| formula | symmetry | case | functional | result | lab value |
|---|---|---|---|---|---|
| Ti6AuIn | Pm-3 | - | r2SCAN | density 7.24 g cm⁻³; energy above the lowest-energy combination of other phases 15 meV per atom; atomization energy per atom 4.52 eV atom⁻¹; N(E_F) 0.93 per eV per atom | - |
| MnFe | Pmma | - | r2SCAN | density 6.88 g cm⁻³; energy above the lowest-energy combination of other phases 138 meV per atom; atomization energy per atom 3.81 eV atom⁻¹; N(E_F) 0.57 per eV per atom | - |
| Sc3ZrO | Pm-3m | NM calculation | r2SCAN | density 4.35 g cm⁻³; atomization energy per atom 5.28 eV atom⁻¹; N(E_F) 1.309 per eV per atom | - |
| MoAl3 | Immm | NM calculation | r2SCAN | density 4.93 g cm⁻³; atomization energy per atom 4.39 eV atom⁻¹; N(E_F) 0.822 per eV per atom | - |
| Th3SnO4 | P4/mmm | - | PBEsol | density 10.17 g cm⁻³; energy above the lowest-energy combination of other phases 25 meV per atom; N(E_F) 0.10 per eV per atom | - |
| V2ReC | P63/mmc | - | r2SCAN | density 10.75 g cm⁻³; energy above the lowest-energy combination of other phases 142 meV per atom; atomization energy per atom 6.47 eV atom⁻¹; N(E_F) 0.85 per eV per atom | - |
| MgV3O4 | C2/m | - | r2SCAN | density 5.16 g cm⁻³; energy above the lowest-energy combination of other phases 39 meV per atom; atomization energy per atom 5.79 eV atom⁻¹ | - |
| Ta3N | C2/m | - | r2SCAN | density 15.65 g cm⁻³; atomization energy per atom 7.90 eV atom⁻¹; N(E_F) 0.403 per eV per atom | - |
| ScZrTiRu3 | P4mm | - | r2SCAN | density 8.42 g cm⁻³; energy above the lowest-energy combination of other phases 26 meV per atom; atomization energy per atom 6.27 eV atom⁻¹; N(E_F) 0.29 per eV per atom | - |
| Ta3Zn | Fm-3m | - | r2SCAN | density 14.78 g cm⁻³; atomization energy per atom 6.19 eV atom⁻¹; N(E_F) 0.896 per eV per atom | - |
| TiWC2 | P63/mmc | - | r2SCAN | density 10.50 g cm⁻³; energy above the lowest-energy combination of other phases 9 meV per atom; atomization energy per atom 7.57 eV atom⁻¹; N(E_F) 0.09 per eV per atom | - |
| PaAl3 | P63/mmc | - | PBEsol | density 6.77 g cm⁻³; energy above the lowest-energy combination of other phases -4 meV per atom; N(E_F) 1.06 per eV per atom | - |
| Ta2Ni3Be | P63/mmc | - | r2SCAN | density 12.36 g cm⁻³; energy above the lowest-energy combination of other phases 61 meV per atom; atomization energy per atom 5.90 eV atom⁻¹; N(E_F) 0.70 per eV per atom | - |
| BeGa2SnP4 | I-42m | - | r2SCAN | density 4.05 g cm⁻³; energy above the lowest-energy combination of other phases 1 meV per atom; atomization energy per atom 3.70 eV atom⁻¹ | - |
| BeZn2P2 | P42/nmc | - | r2SCAN | density 4.14 g cm⁻³; energy above the lowest-energy combination of other phases 79 meV per atom; atomization energy per atom 2.92 eV atom⁻¹ | - |
| Hf7SiO16 | P-4m2 | - | r2SCAN | density 9.85 g cm⁻³; atomization energy per atom 7.59 eV atom⁻¹ | - |
| Sc3ZnO | Pm-3m | - | r2SCAN | density 4.37 g cm⁻³; energy above the lowest-energy combination of other phases -53 meV per atom; atomization energy per atom 4.80 eV atom⁻¹; N(E_F) 0.42 per eV per atom | - |
| ZrNi2Be3 | Cmmm | - | r2SCAN | density 5.91 g cm⁻³; energy above the lowest-energy combination of other phases 47 meV per atom; atomization energy per atom 4.80 eV atom⁻¹; N(E_F) 0.54 per eV per atom | - |
| Ta2Nb2P3S | P-6m2 | - | r2SCAN | density 8.85 g cm⁻³; energy above the lowest-energy combination of other phases 38 meV per atom; atomization energy per atom 6.29 eV atom⁻¹; N(E_F) 0.31 per eV per atom | - |
| Zr2Si | I4/mcm | - | r2SCAN | density 6.01 g cm⁻³; energy above the lowest-energy combination of other phases -46 meV per atom; atomization energy per atom 6.18 eV atom⁻¹; N(E_F) 0.44 per eV per atom | density = 6 g/cm³ (C16) |
| Zn2MnO3 | Cmc21 | - | r2SCAN | density 5.28 g cm⁻³; energy above the lowest-energy combination of other phases 19 meV per atom; atomization energy per atom 4.16 eV atom⁻¹ | - |
| Ti4Ni2O | R3m | - | r2SCAN | density 5.98 g cm⁻³; energy above the lowest-energy combination of other phases 41 meV per atom; atomization energy per atom 5.52 eV atom⁻¹; N(E_F) 0.79 per eV per atom | - |
| AlTaO4 | P2/c | - | r2SCAN | density 7.50 g cm⁻³; energy above the lowest-energy combination of other phases 9 meV per atom; atomization energy per atom 7.02 eV atom⁻¹ | AlTaO4 (alumotantite, Pbcn): density = 7.47 g/cm³ |
| Ti3InB4 | P-6m2 | - | BEEF-vdW | density 5.52 g cm⁻³; energy above the lowest-energy combination of other phases 7 meV per atom; N(E_F) 0.29 per eV per atom | - |